1. the gas-phase dissociative electron attachment e⁻ + TaF5(PH3) → TaF4(PH3)⁻ (as loosely held pieces) + F: r²SCAN-D4//ωB97X-D3(BJ) (remark: not checked against measurements) thermochemical threshold energy at 0 K 4.85 eV
2. the gas-phase dissociative ionization e⁻ + C2H5Br → CH3CHBr⁺ + H + 2 e⁻, parent molecule: bromoethane: CCSD(T)//ωB97X-D3(BJ) thermochemical threshold energy at 0 K 11.97 eV
3. SiH3 on the Si-terminated (10-12) surface of TaSi2: r²SCAN+rVV10//rev-vdW-DF2 (remark: the same calculation in rev-vdW-DF2 missed its lab check) formation energy (against SiH4(g) and H2(g)) -0.98 eV
4. [Ni(C7H5N2)(H2O)5]+ in aqueous media, octahedral, triplet, ligand bound by 1 ring N; ligand, in any protonation state: benzimidazole: ωB97M-V/SMD//B3LYP-D4 with no outer waters Wiberg bond order from Ni to the ligand's ring N 0.28, lowest Wiberg bond order from Ni to water 0.14, highest Wiberg bond order from Ni to water 0.15
5. amorphous InGaZnO4, O atom (bonded to 2 In and 1 Zn; 2.78 Å from the defect) at interstitial H (charge -1; as H on metal; nearest metals Ga at 1.6 Å, Zn at 1.7 Å, In at 2.9 Å, Zn at 3.0 Å and Zn at 3.5 Å): DFT (r2SCAN) (remark: such values missed their lab check; a learned potential made the glass; usually not the lowest form at this charge; includes a lasting rearrangement of the glass) quadrupole coupling C_Q of ¹⁷O 5.50 MHz, field-gradient asymmetry η 0.56
6. h-BN-like Ga0.75Sc0.25N with 16.7% Y substitution on the cation sublattice, layers constrained to be planar, stress-free, one quasi-random Ga28Sc12Y8N48 cell: DFT (r2SCAN) (remark: not checked against measurements) lattice constant a 3.534 Å, lattice constant c 4.668 Å
7. amorphous TiO2 surface with an OH density of 4.1 nm⁻², reaction MoO2Br2 → MoO2Br* + Br*, 1.46 nm² cell: optB88-vdW//r²SCAN+rVV10 (remark: r2SCAN+rVV10 missed its lab check on barriers; one patch of a glass that a learned potential made; the saddle may be that of another motion) activation barrier (from the adsorbed state) 0.31 eV, transition-state energy (relative to the separated reactants) -0.90 eV
8. reactant complex of the gas-phase protolysis Ru(C2H5)Cp(CO)2 + HCOOH → Ru(C2H5)(HCOO)(CO)2 + CpH, singlet: ωB97M-V//ωB97X-D3(BJ) (remark: not checked against measurements) enthalpy at 298 K relative to the separated reactants -24.1 kJ/mol
9. CHCHCCHCH(ads) → CHCHCCH(ads) + CH(ads) on Mo(110): optB88-vdW//rev-vdW-DF2 (remark: the same calculation in rev-vdW-DF2 missed its lab check) activation barrier from the adsorbed reactant 0.67 eV
10. α-Al2O3 (R-3c), interstitial H next to interstitial H, charge -1, spin 1/2, about C1 symmetry, nucleus: O with 4 Al at 1.86 to 2.11 Å and 1 H at 2.02 Å, 2.02 Å from the atom with the most spin: hybrid DFT (HSE06) (remark: this charge is never the stable one) isotropic ¹⁷O hyperfine coupling a -39.7 MHz, axial ¹⁷O hyperfine coupling b (A∥ = a + 2b) -10.8 MHz, quadrupole coupling eQVzz/h of ¹⁷O 2.03 MHz, field-gradient asymmetry η 0.72, net spin on the atom (in its Voronoi cell) 0.059 electrons, net s spin on the atom (in its PAW sphere) 0.005 electrons
11. antiparallel bilayer HfS2 with AbC AcB stacking, sites lettered from the bottom, anions in capitals, doped by two symmetric gates, carriers at 300 K, atoms held fixed: rev-vdW-DF2 (remark: not checked against measurements) share of the carriers on layer 1 from the bottom with 0.3×10¹³ electrons per cm² 0.29, share of the carriers on layer 2 from the bottom with 0.3×10¹³ electrons per cm² 0.71, share of the carriers on layer 1 from the bottom with 1×10¹³ electrons per cm² 0.38, share of the carriers on layer 2 from the bottom with 1×10¹³ electrons per cm² 0.62, share of the carriers on layer 1 from the bottom with 3×10¹³ electrons per cm² 0.45, share of the carriers on layer 2 from the bottom with 3×10¹³ electrons per cm² 0.55
12. reaction MoH2F2(g) + e⁻ → MoHF2⁻(g) + H(g): CCSD(T)//ωB97X-D3(BJ) (remark: not checked against measurements; a ground state's spin is unsure) thermochemical threshold energy at 0 K 1.16 eV
13. gaseous TaCl5(OH2): PBE0-D3(BJ) shortest Ta-Cl distance (centre to ligand) 2.250 Å, longest Ta-Cl distance (centre to ligand) 2.340 Å, Ta-O distance (centre to ligand) 2.296 Å, intrinsic atomic orbital charge on the central Ta 1.33 e, Bader charge on the central Ta 2.69 e
14. HfCl4 adsorbed on bare NiAl(110), coverage 1.08 per nm², intact: r²SCAN+rVV10 deformation energy of the surface 0.18 eV, deformation energy of the adsorbate 2.76 eV, interaction energy of the deformed adsorbate and surface -4.50 eV, nonlocal dispersion term of the adsorption energy -0.62 eV, zero-point energy change on adsorption 0.01 eV, highest harmonic wavenumber of the adsorbate 309 cm-1
15. polar Pca2₁ phase of ZrO2 with 6.25 cat.% Ga and 6.25 cat.% Ta, stress-free, one quasi-random Zr28Ga2Ta2O64 cell, single domain, axis 1 the long one and 3 along the polarization as counted from fluorite: hybrid DFT (HSE06) (remark: not checked against measurements) elastic constant C44 81 GPa, elastic constant C55 63 GPa, elastic constant C66 104 GPa
16. pristine Ru(0001), reaction RuO4 → RuO3* + O* at a full inhibitor layer of acetylacetone (enol) (bound by Hacac → C5H7O2* + ½ H2; 2.5 per nm²), 1.57 nm² cell, gas at 10 Pa: transition-state theory on rev-vdW-DF2//r²SCAN+rVV10 (remark: not checked against measurements; the inhibitors move aside, over an unknown barrier; with estimated vibrations) log10 of the reverse rate constant in s⁻¹ (250 °C) 2.4, log10 of the reaction probability per collision (250 °C) 0.0